Calculated properties

Crystal & Space group & Theory & Site-resolved magnetic moment (Ti) [μ_B] \\
\hline
Rb2InTiCl6 & P21/c & r2SCAN+U+rVV10 & 0.84 \\